O at the Σ5(001) twist GB in fcc Rh, substituted for Rh, areal solute concentration 1.38 atoms/nm²
functional: DFT-r2SCAN
remark: the solute changed the boundary's structure
closest O-Rh approach: 1.99 angstrom
net atomic charge of the O solute from Bader analysis: -0.86 e
normal expansion relative to the clean grain boundary: -0.03 angstrom